CrF2 [Pbca]; Boltzmann equation in the hybrid HSE06 (remark: without scattering by spins); HSE06 anisotropy ratio (max/min) of the lattice thermal conductivity at 300 K: 5.9; HSE06 lattice thermal conductivity along the least conductive direction at 300 K: 1.49 W m-1 K-1; direction-averaged lattice thermal conductivity κ$_{lat}$ at 300 K from the HSE06 phonon BTE: 5.52 W m-1 K-1
ZnCu$_{5}$O$_{8}$ [I$\bar{4}$m2]; Boltzmann equation in the hybrid HSE06 (remark: without scattering by spins); HSE06 anisotropy ratio (max/min) of the lattice thermal conductivity at 300 K: 1.3; HSE06 lattice thermal conductivity along the least conductive direction at 300 K: 9.01 W m-1 K-1; direction-averaged lattice thermal conductivity κ$_{lat}$ at 300 K from the HSE06 phonon BTE: 10.87 W m-1 K-1